Relaxed structures from a DFT study of these cases:
- the reaction Sc* + F* + H2O(g) → Sc(OH)* + HF(g) at a top Sc atom (originally bonded to 5 F) on ScF3(100) at its fivefold site
- the reaction Sc(OH)* + 2 F* → Sc vacancy + ScF2(OH)(g) at a top Sc atom (originally bonded to 5 F) on ScF3(100) at its fivefold site
- the reaction Sc* + 3 F* → Sc vacancy + ScF3(g) at a top Sc atom (originally bonded to 5 F) on ScF3(100) at its fivefold site
- the reaction Sc* + 3 F* + H2O(g) → Sc vacancy + ScF2(OH)(g) + HF(g) at a top Sc atom (originally bonded to 5 F) on ScF3(100) at its fivefold site
- the etch reaction ScF3(s) + H2O(g) → ScF2(OH)(g) + HF(g) of bulk ScF3 (Pm-3m)
- a top Sc atom (originally bonded to 5 F) carrying 1 OH (the surface has 1 F fewer) on ScF3(100) at its fivefold site

They can include metastable forms and reference structures, such as a clean host or a free molecule. Learned potentials proposed many of the starting structures, and made any amorphous part.

A slab (89 F, 1 H, 1 O and 30 Sc atoms), relaxed in r2SCAN+rVV10 with the first 35 atoms held:
121
Lattice="12.7155 0 0 0 12.7155 0 0 0 32.5" pbc="T T F"
F 8.837 1.39 6.002
F 1.21 3.934 6.002
F 6.298 6.477 6
F 11.379 9.02 6.001
F 3.749 11.561 6.002
Sc 8.912 1.263 7.825
Sc 1.282 3.806 7.824
Sc 6.368 6.349 7.822
Sc 11.455 8.892 7.823
Sc 3.825 11.435 7.824
F 10.866 0.598 7.906
F 0.639 1.844 7.917
F 3.237 3.141 7.907
F 5.725 4.387 7.915
F 8.323 5.684 7.906
F 10.812 6.931 7.918
F 0.694 8.227 7.903
F 3.183 9.474 7.919
F 5.78 10.771 7.904
F 8.268 12.017 7.918
F 4.487 0.663 8.087
F 6.963 1.904 8.101
F 9.573 3.205 8.089
F 12.049 4.447 8.099
F 1.943 5.748 8.091
F 4.419 6.989 8.096
F 7.029 8.292 8.088
F 9.506 9.533 8.1
F 12.117 10.835 8.087
F 1.877 12.076 8.102
Sc 0.005 0.001 8.293
Sc 5.091 2.544 8.293
Sc 10.177 5.087 8.293
Sc 2.548 7.63 8.292
Sc 7.634 10.173 8.293
F 8.98 1.157 9.983
F 1.347 3.692 9.991
F 6.417 6.233 9.976
F 11.511 8.772 9.969
F 3.922 11.32 9.978
F 12.627 0.184 10.195
F 4.98 2.689 10.205
F 10.126 5.227 10.209
F 2.476 7.743 10.212
F 7.531 10.318 10.205
F 1.918 12.135 11.846
F 7.006 1.962 11.895
Sc 1.297 3.798 11.947
Sc 6.375 6.353 11.931
Sc 11.446 8.894 11.92
F 12.138 10.792 11.949
Sc 3.811 11.447 11.93
F 4.51 0.622 12.032
Sc 8.909 1.267 11.96
F 9.627 3.163 12.008
F 12.121 4.499 12.023
F 4.468 7.036 12.03
F 7.043 8.255 11.961
F 9.545 9.575 11.995
F 1.972 5.701 12.055
F 10.796 0.54 12.167
F 0.597 1.915 12.237
F 3.179 3.12 12.222
F 5.689 4.476 12.215
F 8.261 5.67 12.193
F 10.777 7.016 12.206
F 0.617 8.214 12.2
F 3.135 9.56 12.193
F 8.224 12.086 12.197
Sc 0.01 12.703 12.219
Sc 5.119 2.537 12.266
Sc 10.194 5.076 12.27
Sc 2.551 7.628 12.276
Sc 7.623 10.171 12.258
F 5.687 10.765 12.254
F 8.7 1.445 13.973
F 1.263 3.873 14.028
F 6.355 6.53 14.001
F 11.4 9.1 13.99
F 3.588 11.625 14.006
F 5.25 2.424 14.221
F 10.278 5.022 14.224
F 2.593 7.579 14.239
F 7.659 9.998 14.208
F 0.377 12.387 14.152
F 11.056 0.962 14.88
Sc 9.228 1.221 15.882
Sc 1.391 3.813 15.94
Sc 6.414 6.402 15.916
Sc 11.432 8.95 15.902
Sc 3.682 11.543 15.926
F 8.439 12.078 15.918
Sc 12.476 0.124 16.039
F 3.257 3.17 16.131
F 5.844 4.503 16.112
F 8.294 5.778 16.138
F 10.886 7.063 16.096
F 5.594 10.881 16.078
F 9.682 3.14 16.227
F 0.599 8.34 16.163
F 3.139 9.648 16.177
F 4.44 0.622 16.281
F 7.268 1.826 16.305
F 0.669 1.938 16.276
F 12.242 4.452 16.277
F 1.975 5.679 16.263
F 4.534 7.004 16.256
F 6.991 8.262 16.334
F 9.573 9.522 16.282
Sc 7.588 10.253 16.316
F 12.037 10.85 16.288
Sc 5.314 2.511 16.354
Sc 10.259 5.091 16.359
Sc 2.567 7.664 16.375
F 1.803 12.166 16.415
O 10.786 0.508 17.206
H 10.584 0.082 18.044
F 7.605 10.495 18.135
F 5.181 2.653 18.174
F 10.226 5.217 18.187
F 2.515 7.733 18.204

A slab (89 F, 1 H, 1 O and 30 Sc atoms), relaxed in r2SCAN+rVV10 with the first 35 atoms held:
121
Lattice="12.7155 0 0 0 12.7155 0 0 0 32.5" pbc="T T F"
F 8.837 1.39 6.002
F 1.21 3.934 6.002
F 6.298 6.477 6
F 11.379 9.02 6.001
F 3.749 11.561 6.002
Sc 8.912 1.263 7.825
Sc 1.282 3.806 7.824
Sc 6.368 6.349 7.822
Sc 11.455 8.892 7.823
Sc 3.825 11.435 7.824
F 10.866 0.598 7.906
F 0.639 1.844 7.917
F 3.237 3.141 7.907
F 5.725 4.387 7.915
F 8.323 5.684 7.906
F 10.812 6.931 7.918
F 0.694 8.227 7.903
F 3.183 9.474 7.919
F 5.78 10.771 7.904
F 8.268 12.017 7.918
F 4.487 0.663 8.087
F 6.963 1.904 8.101
F 9.573 3.205 8.089
F 12.049 4.447 8.099
F 1.943 5.748 8.091
F 4.419 6.989 8.096
F 7.029 8.292 8.088
F 9.506 9.533 8.1
F 12.117 10.835 8.087
F 1.877 12.076 8.102
Sc 0.005 0.001 8.293
Sc 5.091 2.544 8.293
Sc 10.177 5.087 8.293
Sc 2.548 7.63 8.292
Sc 7.634 10.173 8.293
F 9.002 1.137 9.975
F 1.373 3.685 9.977
F 6.43 6.214 9.971
F 11.528 8.791 9.972
F 3.886 11.328 9.973
F 12.619 0.132 10.212
F 4.971 2.699 10.208
F 10.087 5.218 10.204
F 2.47 7.762 10.207
F 7.559 10.332 10.203
Sc 8.898 1.262 11.928
F 6.978 1.886 11.875
Sc 1.29 3.802 11.931
Sc 6.373 6.348 11.923
F 6.991 8.268 11.936
Sc 11.455 8.892 11.927
Sc 3.817 11.436 11.927
F 4.437 0.644 12.008
F 9.538 3.179 12.009
F 12.084 4.426 11.955
F 1.912 5.721 12.002
F 4.45 6.97 11.985
F 9.534 9.519 11.984
F 12.068 10.815 12.019
F 1.893 12.058 11.99
F 0.667 1.898 12.193
F 5.75 4.444 12.224
F 8.274 5.724 12.216
F 10.838 6.986 12.163
F 0.646 8.276 12.211
F 3.206 9.529 12.193
F 5.724 10.821 12.205
F 8.291 12.069 12.222
F 10.8 0.653 12.263
Sc 5.109 2.531 12.267
F 3.195 3.183 12.277
Sc 10.191 5.076 12.262
Sc 2.556 7.618 12.27
Sc 7.634 10.157 12.26
Sc -0.001 12.71 12.279
F 8.664 1.466 13.973
F 1.155 3.952 13.989
F 6.303 6.547 13.985
F 11.365 8.998 13.993
F 3.729 11.574 13.987
F 5.33 2.359 14.222
F 10.304 5.02 14.211
F 2.626 7.5 14.223
F 7.662 9.944 14.202
F 0.061 12.607 14.235
Sc 8.883 1.262 15.882
Sc 1.294 3.803 15.901
Sc 6.38 6.364 15.897
Sc 11.453 8.888 15.911
Sc 3.809 11.44 15.902
F 8.321 12.057 15.888
F 3.172 3.152 16.005
F 0.67 1.93 16.133
F 9.627 3.105 16.126
F 5.763 4.48 16.065
F 8.25 5.712 16.059
F 0.614 8.249 16.088
F 3.213 9.557 16.112
F 5.682 10.795 16.081
F 10.749 0.608 16.158
F 10.862 7.012 16.181
F 4.441 0.573 16.265
Sc 5.131 2.522 16.341
F 12.172 4.431 16.32
F 1.946 5.639 16.283
F 4.523 6.957 16.287
F 9.592 9.477 16.276
Sc 7.643 10.168 16.335
F 12.081 10.734 16.284
F 1.953 12.033 16.283
Sc 10.201 5.057 16.356
Sc 2.563 7.609 16.372
F 7.006 8.195 16.354
Sc 12.71 12.702 16.388
O 7.131 1.848 16.714
H 7.103 1.947 17.677
F 7.614 10.467 18.142
F 12.68 0.091 18.212
F 4.997 2.699 18.173
F 10.025 5.076 18.178
F 2.481 7.737 18.194

A slab (89 F, 1 H, 1 O and 30 Sc atoms), relaxed in r2SCAN+rVV10 with the first 35 atoms held:
121
Lattice="12.7155 0 0 0 12.7155 0 0 0 32.5" pbc="T T F"
F 8.837 1.39 6.002
F 1.21 3.934 6.002
F 6.298 6.477 6
F 11.379 9.02 6.001
F 3.749 11.561 6.002
Sc 8.912 1.263 7.825
Sc 1.282 3.806 7.824
Sc 6.368 6.349 7.822
Sc 11.455 8.892 7.823
Sc 3.825 11.435 7.824
F 10.866 0.598 7.906
F 0.639 1.844 7.917
F 3.237 3.141 7.907
F 5.725 4.387 7.915
F 8.323 5.684 7.906
F 10.812 6.931 7.918
F 0.694 8.227 7.903
F 3.183 9.474 7.919
F 5.78 10.771 7.904
F 8.268 12.017 7.918
F 4.487 0.663 8.087
F 6.963 1.904 8.101
F 9.573 3.205 8.089
F 12.049 4.447 8.099
F 1.943 5.748 8.091
F 4.419 6.989 8.096
F 7.029 8.292 8.088
F 9.506 9.533 8.1
F 12.117 10.835 8.087
F 1.877 12.076 8.102
Sc 0.005 0.001 8.293
Sc 5.091 2.544 8.293
Sc 10.177 5.087 8.293
Sc 2.548 7.63 8.292
Sc 7.634 10.173 8.293
F 8.953 1.108 9.976
F 1.339 3.68 9.975
F 6.424 6.214 9.971
F 11.505 8.738 9.974
F 3.879 11.311 9.974
F 12.681 0.141 10.206
F 5 2.697 10.206
F 10.124 5.316 10.2
F 2.474 7.765 10.208
F 7.583 10.368 10.208
F 9.588 3.186 11.814
Sc 8.909 1.257 11.947
Sc 1.285 3.793 11.928
Sc 6.367 6.349 11.924
F 7.039 8.255 11.924
Sc 11.455 8.883 11.925
F 12.143 10.778 11.95
Sc 3.824 11.428 11.928
F 4.485 0.619 11.984
F 6.992 1.91 11.954
F 12.097 4.486 11.996
F 1.958 5.697 11.987
F 4.462 7.012 11.996
F 9.553 9.564 11.98
F 1.922 12.098 12.02
F 10.799 0.557 12.147
F 0.605 1.909 12.219
F 3.17 3.131 12.219
F 5.712 4.457 12.228
Sc 10.182 5.072 12.235
F 8.259 5.684 12.209
F 0.621 8.202 12.201
F 3.156 9.536 12.213
F 5.718 10.767 12.194
Sc 5.1 2.525 12.268
F 10.784 6.997 12.303
Sc 2.55 7.609 12.271
Sc 7.641 10.16 12.263
Sc 0.005 12.692 12.27
F 8.245 12.1 12.356
O 9.003 1.789 14.001
H 9.314 2.708 14.009
F 1.204 3.949 13.989
F 6.31 6.545 13.986
F 11.41 9.108 13.978
F 3.776 11.572 13.989
F 5.18 2.381 14.22
F 10.118 4.655 14.174
F 2.587 7.476 14.226
F 7.667 9.893 14.2
F 0.009 12.568 14.226
F 8.285 12.059 15.826
Sc 8.899 1.243 15.898
Sc 1.275 3.774 15.901
Sc 6.36 6.345 15.899
F 10.824 6.948 15.861
Sc 11.438 8.853 15.88
Sc 3.813 11.415 15.903
F 0.648 1.899 16.102
F 3.144 3.127 16.056
F 5.765 4.455 16.072
F 8.231 5.684 16.05
F 0.577 8.192 16.135
F 3.191 9.533 16.093
F 5.679 10.75 16.083
F 10.751 0.568 16.207
F 12.12 4.377 16.23
F 1.95 12.009 16.232
F 4.449 0.538 16.306
F 7.037 1.805 16.339
Sc 10.172 5.037 16.334
F 1.904 5.614 16.31
F 4.497 6.923 16.262
F 9.583 9.426 16.276
Sc 7.641 10.145 16.322
F 12.073 10.691 16.298
Sc 5.1 2.505 16.367
F 9.523 3.082 16.419
Sc 2.543 7.584 16.376
F 6.989 8.173 16.372
Sc 12.708 12.661 16.382
F 10.167 5.365 18.131
F 7.655 10.486 18.119
F 0.027 0.062 18.205
F 4.986 2.699 18.18
F 2.516 7.732 18.197

A slab (89 F, 1 H, 1 O and 30 Sc atoms), relaxed in r2SCAN+rVV10 with the first 35 atoms held:
121
Lattice="12.7155 0 0 0 12.7155 0 0 0 32.5" pbc="T T F"
F 8.837 1.39 6.002
F 1.21 3.934 6.002
F 6.298 6.477 6
F 11.379 9.02 6.001
F 3.749 11.561 6.002
Sc 8.912 1.263 7.825
Sc 1.282 3.806 7.824
Sc 6.368 6.349 7.822
Sc 11.455 8.892 7.823
Sc 3.825 11.435 7.824
F 10.866 0.598 7.906
F 0.639 1.844 7.917
F 3.237 3.141 7.907
F 5.725 4.387 7.915
F 8.323 5.684 7.906
F 10.812 6.931 7.918
F 0.694 8.227 7.903
F 3.183 9.474 7.919
F 5.78 10.771 7.904
F 8.268 12.017 7.918
F 4.487 0.663 8.087
F 6.963 1.904 8.101
F 9.573 3.205 8.089
F 12.049 4.447 8.099
F 1.943 5.748 8.091
F 4.419 6.989 8.096
F 7.029 8.292 8.088
F 9.506 9.533 8.1
F 12.117 10.835 8.087
F 1.877 12.076 8.102
Sc 0.005 0.001 8.293
Sc 5.091 2.544 8.293
Sc 10.177 5.087 8.293
Sc 2.548 7.63 8.292
Sc 7.634 10.173 8.293
F 8.955 1.135 9.995
F 1.342 3.698 9.975
F 6.407 6.188 9.972
F 11.526 8.778 9.976
F 3.897 11.329 9.991
F 12.675 0.118 10.209
F 5.032 2.685 10.211
F 10.106 5.271 10.201
F 2.472 7.77 10.208
F 7.553 10.397 10.19
F 7.087 8.229 11.795
F 9.641 3.182 11.889
Sc 1.284 3.811 11.932
Sc 6.371 6.339 11.926
Sc 11.471 8.893 11.93
F 9.573 9.613 11.946
Sc 3.841 11.439 11.949
F 4.541 0.615 12.015
Sc 8.94 1.304 11.968
F 7.02 1.95 12.028
F 12.112 4.53 11.987
F 1.994 5.705 12.005
F 4.482 7.052 11.995
F 12.18 10.778 12.007
F 1.953 12.137 12.035
F 10.797 0.538 12.179
F 0.583 1.931 12.189
F 3.164 3.113 12.194
F 5.676 4.48 12.239
F 8.247 5.656 12.209
F 10.755 7.025 12.204
F 0.625 8.2 12.22
F 3.145 9.562 12.206
Sc 7.643 10.105 12.19
F 5.73 10.736 12.213
Sc 5.102 2.54 12.278
Sc 10.189 5.087 12.263
Sc 2.564 7.625 12.27
F 8.197 12.089 12.258
Sc 0.021 12.707 12.272
F 8.953 1.567 13.985
F 1.194 3.949 13.991
F 6.355 6.68 13.982
F 11.316 9.027 13.994
F 3.855 11.579 14.028
H 7.798 12.227 13.96
F 7.623 9.725 14.135
F 5.138 2.479 14.228
F 10.213 4.938 14.212
F 2.623 7.538 14.221
F 0.075 12.583 14.218
O 7.861 12.165 14.919
Sc 8.756 1.015 15.931
Sc 1.24 3.828 15.912
Sc 6.395 6.561 15.912
Sc 11.382 8.858 15.911
F 10.689 0.458 16.047
Sc 7.683 10.501 16.049
Sc 3.812 11.527 15.954
F 0.605 1.943 16.096
F 3.115 3.21 16.108
F 5.741 4.65 16.06
F 8.211 5.791 16.107
F 10.746 7 16.135
F 0.551 8.237 16.062
F 3.195 9.63 16.111
F 9.536 9.639 16.245
F 4.421 0.666 16.305
F 6.987 1.883 16.302
F 9.466 2.977 16.277
F 12.094 4.421 16.273
F 1.893 5.687 16.266
F 4.517 7.099 16.283
F 12.082 10.691 16.291
F 1.944 12.08 16.265
Sc 5.106 2.668 16.366
Sc 10.091 4.933 16.358
Sc 2.525 7.667 16.357
F 7.022 8.428 16.386
F 5.691 10.87 16.361
Sc 12.658 12.691 16.356
F 8.346 12.042 17.215
F 12.645 0.114 18.179
F 5.034 2.852 18.184
F 10.06 5.127 18.177
F 2.439 7.803 18.18

A molecule (2 F, 1 H, 1 O and 1 Sc atoms), relaxed in r2SCAN+rVV10:
5
pbc="F F F"
Sc 0.029 -0.37 0.415
F 1.531 -0.473 1.49
F -1.37 -1.538 0.733
O -0.067 0.874 -0.964
H -0.124 1.507 -1.674
